First-principles data

Crystal & Space group & Case & Theory & Remark & Result \\
\hline
ScV3O9 & #11 & - & hybrid DFT (HSE06) & - & E_f -2.59 eV atom⁻¹ \\
In2Sb2Te5 & #164 & - & r2SCAN, for the best-conducting or the mean polarisation & above a zero of ε1 at 0.72 eV that is too damped to count & lowest plasmon energy for the most conductive or the average polarisation 15.83 eV \\
TiNb4Mo3 & #123 & (1 0 3) surface plane & DFT (r2SCAN) & - & surface energy σ 2.55 J m⁻² \\
InGeSe & R-3m & carriers: holes & HSE06 with spin-orbit coupling where it matters, at 300 K & - & valence-band DOS effective mass m_d* from HSE06 0.83 m_0 \\
P2Se5 (phosphorus pentaselenide) & #14 & - & HSE06 with spin-orbit coupling where it matters & - & effective mass of electrons 1.77 m_0 \\
Ca2ZnO3 & #36 & - & hybrid DFT (HSE06) & - & calculated bandgap 4.08 eV \\
ScGeTe3 & #11 & - & r2SCAN+rVV10, from the Fermi surface & - & direction-averaged plasma frequency 2.28 eV \\
211 MAX phase Hf2AlC & - & - & r2SCAN+rVV10 & - & cell volume per atom 16.4 Å³/atom \\
Ga4SnSb2Se & I-42m & - & HSE06+D3 & - & calculated bandgap 0.81 eV \\
(C2SF7)(AsF6) & #14 & - & HSE06+D3 & - & E_f -1.80 eV atom⁻¹ \\
NaLiMgGe & #216 & - & r2SCAN+rVV10 & - & E_f -0.26 eV atom⁻¹ \\
Ag2BeGeS4 & #82 & - & hybrid DFT (HSE06) & - & calculated smallest valence-to-conduction band separation at the same k-point 2.66 eV \\